Simulation summary

formula & space group & case & theory & remark & result \\
\hline
Li8 Nb7 O24 Ta1 & R3, No. 146 & F_O center, 9b position, fractional coordinates 0.02, 0.67, 0.22 & r2SCAN with HSE06 band edges & further charges may be stable & charge-state transition level (0/+) under the CBM 0.69 eV \\
Ba4 I5 Mn2 S4 & C2, No. 5 & - & r2SCAN+rVV10 & - & total spin moment (SOC included) 1.00 μB per formula unit \\
ZrO2 & Pca21 & Ru on Zr's site & r2SCAN with HSE06 band edges & - & 300 K emission peak width (FWHM) for capture of a VBM hole by the -1 charge state 0.58 eV \\
ordered Sn0.5Ge0.5O2 & I4_1md, No. 109 & Sb_Ge center, at the chemical potential limit most favorable to the defect & r2SCAN with HSE06 band edges & further charges may be stable & formation energy E_f of the defect with charge 0 for a Fermi level at the top of the valence band 0.40 eV \\
Co2 Ni1 V1 & R-3m, No. 166 & - & r2SCAN + SOC & - & orbital moment per Ni atom (M ∥ a) 0.012 μB \\
ordered Ga0.75Al0.25P & P-43m, No. 215 & Ga_i center, at the chemical potential limit most favorable to the defect & r2SCAN with HSE06 band edges & further charges may be stable & formation energy E_f of the defect with charge +3 for a Fermi level at the top of the valence band 0.66 eV \\
VPt2Au & P4/mmm & - & r2SCAN meta-GGA & - & Weiss temperature θW -402 K \\
SrPtBi2 & Cmmm & - & r2SCAN+rVV10 & - & electric field gradient Vzz at Pt 33.4 ×10²¹ V/m²; ηQ(Pt) 0.35 \\
Ag1 Br8 Cu2 K3 & P-3m1, No. 164 & - & r2SCAN meta-GGA & - & Weiss temperature θW -33 K \\
Eu1 Hf1 S3 & Pnma, No. 62 & - & r2SCAN+U & - & Neel temperature 3.3 K; T_ord (mean field) 4.2 K; Weiss temperature θW -0.86 K; magnon band width 0.40 meV; lowest magnon velocity 0.07 km s⁻¹ \\
Au1 Ca1 Ga1 Sr1 & Amm2, No. 38 & 197Au Mössbauer spectrum & r2SCAN meta-GGA & - & QS(Au) 3.63 mm/s; electric field gradient Vzz at Au 33.2 ×10²¹ V/m²; ηQ(Au) 0.44 \\
tribarium silicate & I4/mcm, No. 140 & La_Ba center, Wyckoff site 8h, x = 0.18, y = 0.68, z = 0, growth conditions giving the lowest defect formation energy & r2SCAN with HSE06 band edges & further charges may be stable & formation energy for EF in the middle of the band gap -0.24 eV \\